Calculated properties

[r²SCAN] Li2 Si2 Sr1 Zn2 [R-3m]: spectral bandwidth of optical hyperbolicity = 0.00 eV, chroma in the L*a*b* color space = 4, perceptual lightness L* = 76, red–green coordinate a* = -2, b* (yellowness/blueness) = -3, smallest principal plasma frequency ħω_p = 2.03 eV
[r²SCAN] Ba5CdAl5 [P-6m2]: spectral bandwidth of optical hyperbolicity = 0.00 eV, chroma in the L*a*b* color space = 2, perceptual lightness L* = 75, red–green coordinate a* = -1, b* (yellowness/blueness) = 2, smallest principal plasma frequency ħω_p = 2.10 eV